The N-Ga pair (N_O–Ga_Zr) in monoclinic ZrO2 (in its lowest form at each charge) was studied in hybrid DFT (HSE06) (remark: not checked against measurements), where its lowest principal value of the defect elastic dipole, q = +4, Fermi energy at the valence-band maximum (expansion positive) equals 2.2 eV, its second-largest principal value of the elastic dipole tensor Pij at q = +4 with the Fermi level at the valence band edge (positive sign for expansion) equals 16.6 eV and its maximum principal elastic dipole, charge +4, EF − E_VBM = 0 (positive for expansion) equals 20.1 eV.
Mg-doped InAlP2 (P-4m2, 6.25% of Al sites substituted, 6.8×10²⁰ cm⁻³) (ordered alloy, periodic array of neutral dopants, at the undoped r2SCAN lattice, no spin-orbit coupling) was studied in HSE06 on r2SCAN geometries (remark: not checked against measurements), where its doped-to-undoped band velocity ratio at the Fermi surface, corrected for supercell band folding equals 1, its band-unfolding weight on the Fermi surface equals 94 %, its Mg character of the band at the Fermi surface equals 0.4 % and its projection of the pristine host band onto the atom the dopant replaces, at the Fermi surface equals 0.4 %.
Within hybrid DFT (HSE06), the N-F pair (N_O–F_O) in orthorhombic HfO2 (Pca21) (charge +1, spin 1/2, on the O site with 3 Hf at a mean 2.10 Å and the O site with 3 Hf at a mean 2.10 Å, about C1 symmetry, nucleus: Hf with 6 O at 2.03 to 2.28 Å and 1 N at 2.20 Å, 2.2 Å from the atom with the most spin) (remark: the electron may be partly the host's own) is found to have a local spin population from Voronoi analysis of -0.006 electrons, an integrated s spin density inside the atomic PAW sphere of -0.001 electrons and an integrated d spin density inside the atomic PAW sphere of -0.008 electrons.
Within PBEsol on r2SCAN+rVV10 geometries, rutile TiO2 with 3 Ti replaced by P and 1 by Li in a supercell of 16 formula units (lowest arrangement found, stress-free, space group P1, the ideal rutile cell's axes a ≤ b) (remark: this method missed its lab check; the rutile cell can't hold a distortion that may lower it) is found to have an optical dielectric constant along the a axis of 5.39, an optical dielectric constant along the b axis of 5.43 and an ε∞ along c of 6.50.
Within PBEsol on r2SCAN geometries, solute Mg atoms in tetragonal Nb4N3 (I4/mmm) (rich limits set by the pure elements or spontaneous vacancies, ignoring other compounds) (remark: the same calculation in r2SCAN missed its lab check) is found to have an activation energy for Nb-vacancy-mediated diffusion at equilibrium under Nb-rich conditions, referenced to the most stable site of 5.63 eV and an equilibrium Ea for Nb-vacancy-assisted diffusion from the ground-state site, N-rich of 3.59 eV.
a stepped Ni(100) surface with a single Hf adatom at a close-packed step was studied in RPBE (remark: the same calculation in r2SCAN+rVV10 missed its lab check on barriers; the adatom is metastable, as it's lower once it enters or rearranges the surface), where its terrace hopping barrier, upper terrace equals 0.709 eV, its hop barrier for an adatom attached at the step's foot, moving along the step equals 0.346 eV, its downhill hopping barrier across the step, from the upper edge equals 1.415 eV, its ΔEES for the hopping mechanism, ETS(descent) − ETS(terrace) equals 0.887 eV, its interlayer diffusion barrier by the exchange (push-out) mechanism, from the upper step edge equals 0.538 eV and its additional step-edge barrier for exchange descent, taken as descent saddle energy minus terrace saddle energy equals 0.010 eV.
Within RPBE//r2SCAN+rVV10, the removal of one surface atom as NH3(g) on GaN(10-10) passivated by one NH2 on each outermost Ga and one H on each outermost N, with 6.1 HF per nm² adsorbed (0.99 nm² cell) (remark: not checked against measurements; an upper bound) is found to have a removal energy at the easiest site found, with any ligands taken from the surface of 0.17 eV.
One impact of a neutral 50 eV Ar atom on a-SiO2 with 2.1 OSiMe3 nm⁻² and 2.1 OH nm⁻² (incident along the normal, aimed at a point 0.1 Å from the highest Si atom, on a line that passes 1.55 Å from H 1.8 Å above the top and 1.67 Å from H 1.9 Å above the top, slab at 0 K, at the moment of the greatest force on the projectile) was studied in r2SCAN molecular dynamics (remark: the total energy wasn't well conserved; one trajectory, not a mean; a learned potential made the glass), where its E_kin,proj equals 9.38 eV.
an extra La atom in phosphosilicate glass with one P to eight Si (charge +1, mean over cells) was studied in DFT (r2SCAN) (remark: not checked against measurements; the glass is a bond-switching model; a lower path may be missing), where its migration barrier over 10 Å from the lowest-energy site equals 2.54 eV.
gadolinium- and titanium-doped Pca2_1 Hf0.5Zr0.5O2 with the two dopants on 6.25% and 3.12% of the cation sites respectively and 1.56% of the O sites vacant for charge compensation (stress-free, one quasi-random Zr15Hf14Gd2TiO63 cell, single domain, axis 1 the long one and 3 along the polarization as counted from fluorite) was studied in r2SCAN+rVV10 (remark: not checked against measurements), where its piezoelectric tensor element e31 equals -1.42 C m⁻², its piezoelectric tensor element e32 equals -1.45 C m⁻², its piezoelectric tensor element e15 equals -0.16 C m⁻² and its piezoelectric tensor element e24 equals 0.74 C m⁻².
Cu in place of one Si atom 5.0 Å below the Si/Ti-terminated TiSi(210) surface (axes b < c < a) was studied in r2SCAN+rVV10 on rescaled rev-vdW-DF2 geometries (remark: the same calculation in rev-vdW-DF2 missed its lab check on pure metals), where its substitutional formation energy E_form (Cu supplied by solid copper, Si removed to solid silicon) equals 1.37 eV.
The N-Sn pair (N_i–Sn_Si) in Si (net spin 0 μB at charge +1 and 1 μB at charge 0) was studied in HISS (remark: this method missed its lab check), where its (+/0) thermodynamic transition level above the valence band edge equals 0.79 eV and its (+/0) thermodynamic transition level below the conduction band edge equals 0.63 eV.
the reaction Cu(P(CH3)3)(Cp)* → Cu(P(CH3)3)* + (Cp)* on Al-terminated θ-CuAl2(001) precovered with 21.9 Cu per nm² (1.83 nm² cell) was studied in RPBE//rev-vdW-DF2 (remark: the layer has a lower arrangement that the search missed; the saddle has no imaginary mode on a rigid slab; the layer is metastable), where its saddle-point energy with respect to the gaseous reactant equals -0.77 eV and its coverage-induced shift of the transition-state energy from its clean-surface value, both relative to the gas phase equals -0.31 eV.
Within PBEsol ΔSCF on r2SCAN+rVV10 geometries, a Zn atom (bonded to 3 O of the surface) of the adsorbed product of the step O-H* + O-ZnEt* → (O)2Zn* + C2H6 (earlier: ZnEt2 binds at O-H and loses Et as C2H6) on amorphous InGaZnO4 with a surface OH density of 6.9 nm⁻² (coverage 0.86 per nm²) (remark: its lab check passed, but had no case like this; one small patch, and a learned potential made the glass; the surface is metastable, as it has a lower form; its calibration, in a metal, may not carry over; the product may have lower forms) is found to have a Zn 2p3/2 core-level binding energy (CLBE, from the surface's pre-adsorption vacuum level, aligned to one measured peak) of 1027.09 eV.
An O atom (neighbours In at 2.08 Å (which has 6 O), In at 2.11 Å (6 O), In at 2.16 Å (5 O)) in a-In-Zn-O (cation ratio In:Zn = 1:1) (defect-free, quenched sample 7, 1 eV broadening, energy scale calibrated to ZnO's measured peak) was studied in LAK with a full core hole on r2SCAN geometries (remark: such values missed their lab check; a learned potential made the glass), where its O K-edge XANES onset energy at σ = 0.25 Mb equals 530.97 eV, its spectral centroid Ec of the oxygen K-edge absorption in the range 528 to 548 eV equals 538.09 eV, its O K-edge XAS peak position (1st of 5 peaks) equals 532.2 eV, its O K-edge absorption peak energy (2nd of 5 peaks) equals 534.3 eV, its hν at O K-edge XAS peak 3 of 5 equals 536.5 eV and its O K-edge XAS peak position (4th of 5 peaks) equals 539.5 eV.
An In atom (bonded to 6 O at 2.14 to 2.46 Å) in a-In-Ga-O (cation ratio In:Ga = 2:1) (defect-free, quenched sample 6) was studied in LAK on r2SCAN geometries (remark: such values missed their lab check, which had only other elements; a learned potential made the glass), where its ¹¹⁵In nuclear quadrupole coupling constant (C_Q) equals -178 MHz.